Crystal & System & Functional & Remark & Result \\
\hline
Si(111), with one H on each top Si atom, then modified (added H: 1.7 per nm²) & recoil ejection of SiH from the surface, kick along the outward normal to the group SiH as a whole, which has 3 Si-Si bonds to the surface and whose Si lies 1.50 Å below the highest atom, 1.15 nm² cell at 0 K & r2SCAN+rVV10 on r2SCAN geometries & the same calculation in r2SCAN missed its lab check on differences between elements' cohesive energies & frozen-fragment dissociation energy for loss of neutral SiH 7.39 eV \\
Cl-Ge(111) with one Ge-Cl bond on each topmost Ge atom & recoil ejection of Cl from the surface, momentum imparted along the outward normal to the topmost atom, Cl, held to the surface by 1 Cl-Ge bond, 1.25 nm² surface cell at 0 K & DFT (r2SCAN) & this method missed its lab check on differences between elements' cohesive energies & unrelaxed removal energy of neutral Cl (all atoms fixed) 3.50 eV \\
restructured a-Si$_{3}$N$_{4}$ with NH$_{2}$ and NH & recoil ejection of Si from the surface, Si knocked outward at 0° to the surface normal, starting 3.29 Å below the highest atom, 4 Si-N bonds to the substrate, 1.16 nm² supercell at 0 K & RPBE on r2SCAN geometries & not checked against measurements; a learned potential made the glass & unrelaxed removal energy of neutral Si (all atoms fixed) 13.73 eV \\
Cl-terminated Si$_{0.5}$Ge$_{0.5}$(100)-(2×1) (one Cl per dimer atom) & recoil ejection of GeCl from the surface, kick along the outward normal to the group GeCl as a whole, which has 1 Ge-Ge and 2 Ge-Si bonds to the surface and whose Ge lies 2.07 Å below the highest atom, 1.22 nm² cell at 0 K & PBEsol on r2SCAN geometries & not checked against measurements & frozen-fragment dissociation energy for loss of neutral GeCl 5.19 eV \\
aminated monoclinic HfO2(001), with 3.8 bridging NH2 and 3.8 bridging OH per nm² & recoil ejection of NH2 from the surface, NH$_{2}$ with 2 N-Hf bonds to the surface given a translational kick straight out along the normal, its N starting 0.82 Å under the highest atom, in a 1.06 nm² cell at 0 K & RPBE on r2SCAN geometries & not checked against measurements & frozen-fragment dissociation energy for loss of neutral NH$_{2}$ 4.40 eV \\
Mo(110), with half a layer of O in threefold hollows (2×1) & recoil ejection of Mo from the surface, kick along the outward normal to the Mo atom, which has 10 Mo-Mo and 1 Mo-O bonds to the surface and lies 1.20 Å below the highest atom, 1.12 nm² cell at 0 K & r2SCAN+rVV10 on r2SCAN geometries & the same calculation in r2SCAN missed its lab check on differences between elements' cohesive energies & unrelaxed removal energy of neutral Mo (all atoms fixed) 8.11 eV \\
clean TiN(100) surface after addition of 1.4 Cl/nm² & recoil ejection of Cl from the surface, momentum imparted along the outward normal to the topmost atom, Cl, held to the surface by 1 Cl-Ti bond, 0.71 nm² surface cell at 0 K & r2SCAN+rVV10 on r2SCAN geometries & not checked against measurements & unrelaxed removal energy of neutral Cl (all atoms fixed) 4.63 eV \\
α-quartz SiO2(0001) with 9.7 F per nm² & recoil ejection of SiF2 from the surface, SiF$_{2}$ with 2 Si-O bonds to the surface given a translational kick straight out along the normal, its Si starting 1.29 Å under the highest atom, in a 1.44 nm² cell at 0 K & PBEsol on r2SCAN geometries & not checked against measurements & frozen-fragment dissociation energy for loss of neutral SiF$_{2}$ 10.45 eV \\
rearranged form of fluorinated β-Ga2O3(010), with terminal F and bridging F & recoil ejection of F from the surface, momentum imparted along the outward normal to the topmost atom, F, held to the surface by 1 F-Ga bond, 1.37 nm² surface cell at 0 K & DFT (r2SCAN) & not checked against measurements & unrelaxed removal energy of neutral F (all atoms fixed) 5.16 eV \\
O-modified W(110) (1.2 O nm⁻² added to the bare surface) & recoil ejection of O from the surface, 0.85 nm² slab at 0 K, outermost O launched along the outward normal, 3 bonds to substrate W & DFT (r2SCAN) & this method missed its lab check on differences between elements' cohesive energies & unrelaxed removal energy of neutral O (all atoms fixed) 7.34 eV \\
rearranged form of amorphous InGaZnO4 with OH & recoil ejection of Ga(OH) from the surface, Ga(OH) with 3 Ga-O bonds to the surface given a translational kick straight out along the normal, its Ga starting 2.48 Å under the highest atom, in a 1.16 nm² cell at 0 K & r2SCAN+rVV10 on r2SCAN geometries & not checked against measurements; a learned potential made the glass & frozen-fragment dissociation energy for loss of neutral Ga(OH) 9.08 eV \\